{"formula": "AlGa4P4Sb", "sg": "Cm", "xc": "PBEsol", "conduction-band effective mass [m_e]": 0.26}
{"formula": "cesium calcium indium bromide (CsCaInBr6)", "sg": "P312", "xc": "r2SCAN+D4", "conduction-band effective mass [m_e]": 0.80}
{"formula": "In2Cs2As2O", "sg": "C2/m", "xc": "r2SCAN", "conduction-band effective mass [m_e]": 0.19}
{"formula": "SbP3S6", "sg": "Pmc21", "xc": "r2SCAN+D3(BJ)", "conduction-band effective mass [m_e]": 0.44}